Within DFT-r2SCAN, hexagonal Li$_{2}$MnN (P6/mmm, No. 191) is found to have a largest atomic moment of 3.17 μB, a magnetisation of 0.00 T, a size of the spin polarisation at Fermi level of 0.00 % and a lead of parallel spins over the best other order of -191 meV per magnetic atom. Ti2VCrSi8 (P3221) was studied in DFT-r2SCAN, where its largest atomic moment equals 0.41 μB, its magnetisation equals 0.04 T, its size of the spin polarisation at Fermi level equals 4 % and its lead of parallel spins over the best other order equals 4 meV per magnetic atom.